Calculated properties

Calculations on an Auᵢ center in tetragonal SiO₂ (silicon dioxide) (space group I-42d, tetragonal) with DFT-r2SCAN yield an Au binding energy (one added atom) of -3.64 eV, a V(host + one Au atom) − V(host) of 27.8 Å^3 and a net cell magnetic moment change ΔM for one added Au atom of 1 Bohr magnetons.